Calculations on a (010)-oriented surface of Ta-W-Mo compound Ta$_{3}$WMo in #12 (t$_{film}$ = 9.1 Å) with r2SCAN yield an average nearest-neighbour interatomic distance of 2.689 angstrom, a separation of the film's two opposite outermost atomic planes of 6.789 angstrom and a shortest interatomic distance of 2.630 angstrom. Calculations on a (100) film of La3Pd (about 7 Å thick, with Sm for the outermost La) with PBEsol yield an average nearest-neighbour interatomic distance of 2.883 angstrom, a thickness d from the bottommost to the topmost atom of 6.723 angstrom and a substituent–host nearest-neighbor distance in the film of 2.873 angstrom.